Simulation summary

a-In–Ga–Zn–O with cation ratio In:Ga:Zn = 1:3:6, 42 Zn atoms, defect-free, quenched sample 2
functional: LAK on r²SCAN geometries
remark: such values missed their lab check; a learned potential made the glass
average absolute nuclear quadrupole coupling constant C_Q of ⁶⁷Zn across all sites: 22.1 MHz
mean absolute ⁶⁷Zn quadrupolar coupling constant C_Q over the 28 sites coordinated by 4 O atoms: 22.6 MHz
mean absolute ⁶⁷Zn quadrupolar coupling constant C_Q over the 12 sites coordinated by 5 O atoms: 15.7 MHz

amorphous In-Ga-Zn oxide (In:Ga:Zn = 2:2:1), 14 Zn atoms, defect-free, quenched sample 2
functional: HSE06 on r²SCAN geometries
remark: such values missed their lab check; a learned potential made the glass
average absolute nuclear quadrupole coupling constant C_Q of ⁶⁷Zn across all sites: 20.0 MHz
mean absolute ⁶⁷Zn quadrupolar coupling constant C_Q over the 11 sites coordinated by 4 O atoms: 22.0 MHz
mean absolute ⁶⁷Zn quadrupolar coupling constant C_Q over the 3 sites coordinated by 5 O atoms: 12.9 MHz